DFT results

| Compound | Space group | Functional | Remark | Result |
|---|---|---|---|---|
| ordered MgSb₁.₅As₀.₅ | C2, #5 | HSE12s | - | isotropic shear modulus μ (Hill approximation) 17.13 GPa; polycrystalline Young's modulus (Hill) 43.97 GPa; highest Γ-point phonon frequency of the simulation cell 267.4 cm-1; ΔE_mix vs. I4122 MgAs₂ and I4122 MgSb₂ 7.142 meV per atom; Voigt-Reuss-Hill Poisson ratio ν_VRH 0.283; longitudinal sound speed in the polycrystalline material 3.494 km s⁻¹ |
| HfVO₄ | I4₁md, #109 | r2SCAN | doubtful: the cell and its end members may not have kept one structure | ΔE_mix vs. P42/mnm VO₂ and P42/mnm HfO₂ 71.69 meV per atom |